Simulation summary

O interstitial at SiO2/polar GaN interfaces, 5.1 Å into the GaN from interface 2, the N face, (000-1), of GaN against SiO2, bonded to 4 Ga at charge +2, bonded to 3 Ga at charge -2 | DFT-r2SCAN (remark: one site in one model; a metastable level in HSE06; includes a wider rearrangement of the stack; the defect moves or rebonds away from this site; the same calculation in HSE06 missed its lab check) | +2/0 trap level above the GaN valence band edge 1.06 eV